At the HSE06 level, Ca2SiO4 (space group Fd-3m) shows an electron complexity factor (HSE06) of 1, a smallest principal electron effective mass (HSE06) of 0.62 m_e, a HSE06 conduction-band effective mass in the heavy-mass direction of 0.62 m_e, a HSE06 minimum direct CB1–CB2 splitting near the CBM of 2.78 eV, an assured HSE06 conduction-band complexity factor of 1 and an assured electron density-of-states effective mass (HSE06) of 0.61 m_e. According to r2SCAN, the (105) surface plane of Ni$_2$LaSi$_2$ (space group I4/mmm) (non-spin-polarized) has a WF of 3.5 eV.